Simulation summary

formula & space group & case & measured & method & remark & mean electron mass [electron masses] \\
\hline
GeSiN$_{2}$O & P2$_{1}$, #4 & +2.25% biaxial strain in the (100) plane, other dimensions held & - & DFT-PBE & - & 0.40 \\
AlBN2 & P3m1 & - & - & DFT-PBEsol & - & 0.49 \\
B$_{2}$AlSb$_{3}$ & Imm2, #44 & - & - & DFT-PBE & doubtful: the gap is so narrow that the bands may be inverted & 0.29 \\
Zn4S3Te & Cm & - & - & GLLB-SC & - & 0.18 \\
ordered MoS$_{1.5}$Se$_{0.5}$ & P$\bar{3}$m1, #164 & +1.5% shear strain between [1-100] and [11-20] & - & GFN1-xTB (tight binding) & - & 0.90 \\
α-silicon nitride & - & +1% biaxial strain in the (11-20) plane & Si3N4 (amorphous): electron mass 0.5 m_e (film, approximate value) & DFT (LDA) & - & 0.72 \\
BiY$_{3}$O$_{4}$Se$_{2}$ & Amm2, #38 & -0.5% biaxial strain in the (010) plane & - & DFT-PBEsol & - & 0.92 \\
TiGe$_{2}$O$_{6}$ & C222, #21 & on the lattice of SnGe2O6 & - & DFT (LDA) & doubtful & 1.70 \\
WCdZn$_{2}$O$_{6}$ & Imm2, #44 & - & - & LAK & - & 0.44 \\
indium tantalate & Cmmm, #65 & - & - & DFT-PBE & - & 0.59 \\
BiMn$_{2}$CuSe$_{4}$ & Cm, #8 & -1% uniaxial strain along [010] & - & DFT-PBEsol & doubtful: the gap is so narrow that the bands may be inverted & 0.76 \\
cubic perovskite potassium nickel trifluoride & - & -2.4% uniaxial strain along [110] & - & DFT-PBE & doubtful & 2.32 \\
HgTiO3 & R-3c & +2% uniaxial strain along [1-100] & - & AM05 & - & 0.43 \\
ordered PbS$_{0.5}$Te$_{0.5}$ & Pmm2, #25 & -1.5% biaxial strain in the (100) plane & - & DFT (r2SCAN) & - & 0.21 \\
ordered ScIn$_{0.5}$Ga$_{0.5}$O$_{3}$ & P$\bar{6}$m2, #187 & - & - & DFT-PBE & - & 0.40 \\
TiO2(B) & C2/m & -0.75% biaxial strain in the (100) plane & unstrained TiO2 (anatase, I41/amd): electron mass 1 m_e (single crystal) & DFT-PBEsol & - & 2.03 \\